Calculated properties

Task: estimate the harmonic transition-state theory on r2SCAN+rVV10//rev-vdW-DF2 result for MoO(NH<sub>3</sub>)Cl* decomposition to MoO(NH<sub>3</sub>)* + Cl* over Mo/N-terminated β-Mo<sub>2</sub>N(001) (remark: the same calculation in rev-vdW-DF2 missed its lab check on barriers).
Answer: log10 of the forward rate constant in s⁻¹ (200 °C) 5.4, log10 of the forward rate constant in s⁻¹ (300 °C) 6.8, log10 of the forward rate constant in s⁻¹ (400 °C) 7.7 and log10 of the backward rate constant in s⁻¹ (300 °C, per site at unit coverages) 11.9